LDA run on BaCa₂Mg₉ (R3̄m, No. 166) finished: D(E) averaged from about 0.4 eV below to about 0.4 eV above EF = 0.643 states/eV per atom
r2SCAN run on keithconnite (Pd₂₀Te₇), chlorine on the tellurium site (Cl_Te) (12-fold site), 1-in-14 replacement finished: D(E) averaged from about 0.4 eV below to about 0.4 eV above EF = 0.456 states/eV per atom
HSE06 run on Ni₂Fe₂Co₂Pd (Pm, No. 6) finished: D(E) averaged from about 0.4 eV below to about 0.4 eV above EF = 0.358 states/eV per atom, spin polarisation near the Fermi level = -39.52 %, maximum local spin moment = 3.250 μ_B
r2SCAN run on ScCu₄ZnAl₂ (P4/mmm, No. 123), tin on the aluminum site (Sn_Al) (8-fold site), 1-in-8 replacement finished: D(E) averaged from about 0.4 eV below to about 0.4 eV above EF = 0.358 states/eV per atom
r2SCAN run on Ta₅Mo₃ (C2/m, No. 12), niobium on the tantalum site (Nb_Ta) (site 3 of 3), 1-in-15 replacement finished: D(E) averaged from about 0.4 eV below to about 0.4 eV above EF = 0.778 states/eV per atom
HSE06 run on Mg₄Au₃Ga (P4/mmm, No. 123), neutral gallium vacancy (V_Ga), supercell size: 32 atoms finished: D(E) averaged from about 0.4 eV below to about 0.4 eV above EF = 0.234 states/eV per atom
rMS-RPBEl run on Ta₄NbV₃C₈ (Pmm2, No. 25) finished: D(E) averaged from about 0.4 eV below to about 0.4 eV above EF = 0.423 states/eV per atom
HSE06 run on Ti₆GaSi (P6̄m2, No. 187), aluminum on the silicon site (Al_Si), 1-in-6 replacement finished: D(E) averaged from about 0.4 eV below to about 0.4 eV above EF = 0.482 states/eV per atom
r²SCAN+D3(BJ)-ATM run on BaMg₂PtAu (I4mm, No. 107), neutral platinum on the gold site (Pt_Au), supercell size: 25 atoms finished: D(E) averaged from about 0.4 eV below to about 0.4 eV above EF = 0.383 states/eV per atom
rVV10 run on SnSbTe₃ (P2₁/m, No. 11) finished: D(E) averaged from about 0.4 eV below to about 0.4 eV above EF = 0.495 states/eV per atom
HISS run on TiNi3Si4 (Pmc21), Sb substituting for Si (site 3 of 4), 6.25% Sb finished: D(E) averaged from about 0.4 eV below to about 0.4 eV above EF = 0.272 states/eV per atom
HSE12 run on Fe2Si (P-3m1), In substituting for Si, 1 in 12 finished: D(E) averaged from about 0.4 eV below to about 0.4 eV above EF = 0.265 states/eV per atom, spin polarisation near the Fermi level = -44.02 %, net magnetic moment of the simulation cell (spin only) = 60.29 μ_B, maximum local spin moment = 3.097 μ_B